gas-phase dissociative electron attachment e⁻ + HfCp(NH2) → Hf(NH2) + Cp⁻; CCSD(T)//ωB97X-D3(BJ) (remark: not checked against measurements); minimum energy thermochemically required for the reaction at 0 K: 2.48 eV
the gas-phase dissociative electron attachment e⁻ + Mo(C2H4)(CO)5 → Mo(C2H4)(CO)4⁻ + CO; r2SCAN-D4//ωB97X-D3(BJ) (remark: not checked against measurements); minimum energy thermochemically required for the reaction at 0 K: -0.20 eV